Within r2SCAN, the 13 O atoms (those within 4 Å of the defect) at an O vacancy (charge 0; the missing O was bonded to 2 In and 2 Zn; nearest metals In at 1.7 Å, Zn at 2.1 Å, Zn at 2.4 Å, In at 2.6 Å and Zn at 3.2 Å) in amorphous indium zinc oxide with an atomic In:Zn ratio of 1:2 (remark: not checked against measurements; a learned potential made the glass; it may ionize in a larger cell) is found to have a mean initial-state ΔEB(O 1s) relative to the same atoms with no defect of 0.06 eV.

An O atom (bonded to 2 In and 2 Zn; 2.91 Å from the defect) at an O vacancy (charge +2; the missing O was bonded to 4 Zn; nearest metals Zn at 2.5 Å, Zn at 2.6 Å, Zn at 2.6 Å, Zn at 2.9 Å and Zn at 3.0 Å) in amorphous InGaZnO_x (In/Ga/Zn molar ratio 5/1/6) was studied in r2SCAN (remark: such values missed their lab check; a learned potential made the glass), where its C_Q (e²qQ/h) of ¹⁷O equals -1.69 MHz and its EFG asymmetry parameter η equals 0.68.

Within ωB97M-V//ωB97X-D3(BJ), e + AsH₂(NiPr₂) → NiPr₂ + AsH₂+ + 2e (dissociative ionization, gas phase) (remark: not checked against measurements) is found to have a thermodynamic energy threshold E_thr at 0 K of 11.47 eV.

The vacancy–vacancy complex (v_Al–v_N) in wurtzite aluminium nitride (P6₃mc) (total magnetic moment 1 μB for q = -1 and 0 μB for q = -2) was studied in HSE06, where its mass-weighted atomic displacement between the relaxed -1 and -2 charge states equals 2.23 amu^½ Å and its largest single-atom relaxation between charge states -1 and -2 equals 0.29 Å.

The reaction GeCl2(g) → GeCl2* (addition to dangling bonds; the Ge atom bridges the two sites) at two bonded surface atoms (bare Ge and bare Ge) on otherwise hydrogen-terminated Ge(110) surface (1.36 nm² surface cell) was studied in RPBE//r²SCAN+rVV10 (remark: r2SCAN+rVV10 missed its lab check on barriers; a barrierless path may exist; a lower path may exist), where its Ea from the adsorbed state equals 0.19 eV, its apparent barrier referenced to separated reactants equals 0.00 eV and its activation energy for the back reaction equals -0.01 eV.

Within binary-encounter-Bethe (BEB) theory on G0W0 levels//ωB97X-D3(BJ), gaseous RhBr2 (name: rhodium dibromide) (remark: not checked against measurements) is found to have a maximum total electron ionization cross section σ_max of 14.2 Å² and an electron energy at the peak of the ionisation cross section of 66 eV.

Within r²SCAN+rVV10, the band of the bend of OH bonded to three Mg (mixed with the bend of OH bonded to Hf and three Mg; the 4th highest in wavenumber of 4 such; 6 modes per cell) at the reacting site after the step O-H* + Hf(NMe2)4 → O-Hf(NMe2)3* + HNMe2 on hydroxylated MgO(111) surface (13.1 bridging OH/nm²) (cell area 0.9 nm²) (remark: the product may have lower forms; less sure, as it couples to atoms that were held) is found to have a relative contribution of the named vibration to the band of 63 %.

Si-substituted 2H-MoTe₂ (P63/mmc, 2.08% of Te replaced, N_Si = 5.4×10²⁰ cm⁻³) (bulk layered material, ordered neutral dopants, lattice constants fixed at pristine r2SCAN+rVV10 values, SOC neglected) was studied in r²SCAN on r²SCAN+rVV10 geometries (remark: not checked against measurements), where its valence-band velocity renormalisation factor relative to the pristine band, unfolded, at one hole per dopant equals 0.76, its Bloch spectral weight retained by the unfolded valence band at the level corresponding to one hole per dopant equals 80 %, its fraction of valence-band states on Si at the Fermi energy set by one hole per dopant equals 0.4 % and its undoped valence-band weight on the to-be-substituted atom at EF for a hole density equal to the dopant density equals 0.6 %.

A surface Pt atom (bonded to H and 9 Pt; level with the adsorbate-free surface's top heavy atom; one of 3 alike) beside the adsorbed product of the step SiHMe3 → SiMe3* + H* on bare Pt(111) (coverage 0.94 per nm²) was studied in r²SCAN on r²SCAN+rVV10 geometries (remark: the program warned about the relaxation's electronic state; the product may have lower forms), where its Bader atomic charge q(Pt) in the electronic ground state equals -0.03 e and its net Bader charge of the core-ionized platinum atom, core-hole charge included equals 0.04 e.

Vanadium at the Ti position in tetragonal strontium titanium trioxide (charge -1, spin 1, about C1 symmetry, nucleus: O with 1 Ti at 1.85 Å, 1 V at 2.02 Å and 3 Sr at 2.64 to 2.76 Å, 2.02 Å from the atom with the most spin) was studied in DD-PBE0 on HSE06 geometries (remark: some of the distortion may be the host's own), where its Fermi contact hyperfine coupling a_iso of ¹⁷O equals 3.87 MHz, its ¹⁷O anisotropic HFCC A_aniso (A∥ = A_iso + 2A_aniso) equals 0.47 MHz, its electric quadrupole interaction constant eQV_zz/h of O-17 equals -1.01 MHz and its atomic spin population (Voronoi partitioning) equals 0.026 electrons.

An Al atom (bonded to 5 O at 1.75 to 1.96 Å; bonded to the added O; 2.8 Å into the amorphous Al2SiO5 from the interface at the Ga face (0001) of GaN) at a Ga dangling bond (backed by three N) with added OH (charge 0; 0.2 Å into the amorphous Al2SiO5 from the interface at the Ga face (0001) of GaN) in a stack of Al₂SiO₅-covered GaN(0001) was studied in r²SCAN ΔSCF on HSE06 geometries (remark: atoms' shifts narrowly missed their lab check; one small model of the interface; the frozen core made Al's shifts 12% off in test molecules), where its Al 2p BE shift (reference: mean peak position inside the amorphous Al₂SiO₅, defect absent) equals -0.80 eV.

A Hf atom (bonded to O and 11 C, and to O of the surface) of intact adsorbed Hf(MeCp)2Me(OMe) on amorphous Al₂O₃ bearing 7.2 OH groups per square nanometer (surface coverage 0.45 nm⁻²) was studied in r²SCAN ΔSCF on r²SCAN+rVV10 geometries (remark: its lab check passed, but had no case like this; one small patch, and a learned potential made the glass; the surface is metastable, as it has a lower form; its calibration, in a metal, may not carry over; a bond of the surface opens; less sure for a transition metal in a compound), where its Hf 4f7/2 core-level binding energy (CLBE, from the surface's pre-adsorption vacuum level, aligned to one measured peak) equals 20.77 eV.

Within rev-vdW-DF2//r²SCAN+rVV10, the etch step (*Br)2(*O)2(*OH)Zn → the surface without it + ZnBr2(g) (ZnBr2 leaving; once the site has reacted with 2 HBr) on bare wurtzite ZnO(10-10) (1.34 nm² cell) (remark: not checked against measurements) is found to have an energy change of reaction through to fully separated products of 2.58 eV and an energy to desorb the gaseous product of 2.45 eV.

Within r²SCAN + T-matrix and Boltzmann transport, H at the Te position in zinc-blende ZnTe (charge state +1, off-site H (interstitial–vacancy-like), free-carrier scattering neglected, defect concentration 1×10²⁰ cm⁻³) (remark: this method missed its lab check on dopants that give free carriers) is found to have an average phonon-defect relaxation rate 1/τ at 0.5 THz, mass mismatch only of 0.080 ns⁻¹, an average phonon-defect relaxation rate 1/τ at 1 THz, mass mismatch only of 1.3 ns⁻¹, an average phonon-defect relaxation rate 1/τ at 1.5 THz, mass mismatch only of 9.2 ns⁻¹ and an average phonon-defect relaxation rate 1/τ at 2 THz, mass mismatch only of 36 ns⁻¹.

Cd migration by the interstitial mechanism in Mo2N (I41/amd) was studied in r2SCAN, where its QTAIM charge of Cd in the ground-state configuration equals -0.22 e, its magnetic moment of the cadmium atom in the minimum-energy configuration equals 0 μB, its defect-induced volume change upon relaxation, lowest-energy state equals 21.9 Å³, its shortest Cd-Mo distance in the lowest-energy state equals 2.45 Å and its shortest Cd-N distance in the lowest-energy state equals 2.79 Å.

H-doped Zn₂SnO₄ (P₄₁₂₂), 3.12% H_O, 1.5×10²¹ cm⁻³ (neutral dopants in a periodic supercell, site with 3 Zn and 1 Sn neighbours, lattice fixed at the undoped host's r2SCAN values, site symmetry 1, without spin-orbit coupling) was studied in LAK on r²SCAN geometries (remark: the same calculation in HSE06 missed its lab check), where its electron optical effective mass equals 0.563 m₀ and its bare plasma energy equals 1.94 eV.